{"compound": "rhombohedral Ga₂GeO₆Zn", "space_group": "R3", "method": "PBEsol", "volume [Å³ per atom]": 9.8}
{"compound": "cubic AgTi", "space_group": "Pm-3m", "method": "PBEsol+SOC", "magnetic moment [μB per atom]": 0.49}
{"compound": "La2SnBr2", "space_group": "R-3m", "system": "+2% biaxial strain in the (0001) plane", "method": "PBEsol+D3", "calculated smallest direct gap [eV]": 0.428}
{"compound": "Mg4Sn3GeAs8", "space_group": "P1", "system": "+1% uniaxial strain along [001]", "method": "r2SCAN", "electron effective mass [electron masses]": 0.10}
{"compound": "rhombohedral Au₆Co", "space_group": "R-3m", "method": "PET-OMat-S (machine-learned potential)", "remark": "without LO-TO splitting", "highest zone-center phonon [cm⁻¹]": 214}
{"compound": "orthorhombic Ca₃Cu₂O₅", "space_group": "Immm", "system": "+1% (010) biaxial strain", "method": "MS1", "density of states within about 0.2 eV of the Fermi level [states/eV per atom]": 0.234}
{"compound": "trigonal Ag₃Al₆Cu", "space_group": "P3m1", "method": "rMS-RPBEl", "density of states within about 0.2 eV of the Fermi level [states/eV per atom]": 0.277}
{"compound": "cubic Cr₄InNiSe₈", "space_group": "F-43m", "system": "uniaxially strained by +0.75% along [001]", "method": "r2SCAN", "remark": "doubtful: the run may have ended in a false, metastable or unconverged electronic or spin state", "calculated band gap [eV]": 0.00}